crystalline Ti3HfN4 electrode on HfSiO4, with 2 interfacial O atoms per nm² by r2SCAN with HSE06 band edges (remark: a learned potential made the glass; doubtful) -> Schottky barrier height for holes 3.817 eV
crystalline AlTa electrode on ZrO2, with 2 interfacial O atoms per nm² by r2SCAN with HSE06 band edges (remark: a learned potential made the glass; doubtful) -> Schottky barrier height for holes 3.971 eV
interface between Y0.8Zn0.2O1.4 and GaN by r2SCAN with hybrid band edges (remark: a learned potential made the glass) -> valence-band offset ΔEv (barrier for holes from the semiconductor into the insulator) 0.94 eV
interface between Be0.7La0.3O1.15 and GaN by r2SCAN with hybrid band edges (remark: a learned potential made the glass) -> valence-band offset ΔEv (barrier for holes from the semiconductor into the insulator) 1.317 eV
cubic Pd3Sn(111)/rhombohedral Ge4As2Te7(0001) by r2SCAN+rVV10 with HSE06 band edges (remark: this method failed a lab check: a barrier's change between two metals on one substrate) -> Schottky barrier height for holes 0.08 eV
largely disordered BeW electrode on HfO2, with 2 interfacial O atoms per nm² by r2SCAN with HSE06 band edges (remark: a learned potential made the glass; doubtful) -> Schottky barrier height for holes 4.002 eV
Y3Si electrode on HfO2 by r2SCAN with HSE06 band edges (remark: a learned potential made the glass; doubtful) -> Schottky barrier height for holes 4.579 eV
Mo3Ca on amorphous Al2O3 by r2SCAN with HSE06 band edges (remark: a learned potential made the glass; doubtful) -> Schottky barrier height for holes 5.045 eV
interface between Hf0.7Al0.3O1.85 and 4H-SiC by r2SCAN with hybrid band edges (remark: a learned potential made the glass) -> valence-band offset ΔEv (barrier for holes from the semiconductor into the insulator) 2.168 eV
largely disordered CuMg on amorphous HfO2 with 7 O/nm² between them by r2SCAN with HSE06 band edges (remark: a learned potential made the glass; doubtful) -> Schottky barrier height for holes 4.215 eV
largely disordered CdLa on amorphous ZrO2 by r2SCAN with HSE06 band edges (remark: a learned potential made the glass; doubtful) -> Schottky barrier height for holes 4.396 eV
V3Ba on amorphous HfO2 by r2SCAN with HSE06 band edges (remark: a learned potential made the glass; doubtful) -> Schottky barrier height for holes 4.498 eV